DFT results

## PbZr15O32 in P1
DFT (r2SCAN) results
bulk modulus B_0: 180 GPa